Calculated properties

Compound & Case & Theory & Remark & Activation barrier from reactants adsorbed at infinite separation [eV] \\
\hline
reaction Ir(EtCp)(chd)* + O* → Ir(EtCp)* + cyclo[CH(O)CHCH2CH2CHCH]* on Ir(111) & chd: 1,3-cyclohexadiene & optB88-vdW//rev-vdW-DF2 & the same calculation in rev-vdW-DF2 missed its lab check; the path may rise further; only an estimate, as no saddle converged & 1.23 \\